DFT results

At the r2SCAN (VASP, on a learned potential's structure, mesh: 2) level, Si hopping along Si⁰-Si²⁺-O at a Si(111)/SiO2 interface, model A (entry 28: Si-Si 2.46 Å, Si-O-Si 136°) at -2.0% strain shows a formation energy with the atom's chemical potential taken in crystalline Si of 2.74 eV.
According to r2SCAN (VASP, relaxed, arrangements: 8, mesh: 4), the boron diffusion step along Si⁰–Si¹⁺–O in SiO₂/Si(001) interface model A (entry 29, d(Si–Si) = 2.37 Å, ∠Si–O–Si = 141°) at strain ε = -1.2% has a formation energy with the atom's chemical potential taken in crystalline Si of 2.80 eV.
At the HSE06 (VASP, on relaxed structures) level, phosphorus diffusion via Si⁰-Si³⁺-O in the rough Si(001)/SiO₂ interface model (entry 2, d(Si-Si) = 2.27 Å, ∠Si-O-Si = 124°) shows a formation energy with the atom's chemical potential taken in crystalline Si of 2.55 eV.
At the HSE level, Ge hopping along O-Si⁴⁺-O at a Si(110)/SiO2 interface, model D (around 12: Si-O-Si 128° and 127°) shows a formation energy with the atom's chemical potential taken in crystalline Si of 3.88 eV, an E_final − E_initial for the jump of 0.950 eV and an E_mig of 2.86 eV.
According to HSE06 (CP2K, on relaxed structures, auxiliary basis: admm-tz2p, force limit: 0.02), the Si⁴⁺–O–Si⁴⁺ diffusion path of arsenic across site 1 (Si–O–Si = 119°) in a-SiO₂ structure A has a formation energy with the atom's chemical potential taken in crystalline Si of 3.21 eV.
At the HSE06 (VASP, on a learned potential's structure, mesh: 2) level, the hop of sulfur along the 148° Si(II)–O–Si(III) linkage (site 30) in Si(110)/SiO₂ interface model C shows a formation energy with the atom's chemical potential taken in crystalline Si of 1.62 eV.
According to PET-MAD (a learned potential), the O jump along Si(0)-Si(2+)-O in model B of the SiO₂/Si(001) interface (entry 20, with Si-Si bond length 2.36 Å and Si-O-Si bond angle 142°) has a formation energy with the atom's chemical potential taken in crystalline Si of -1.21 eV.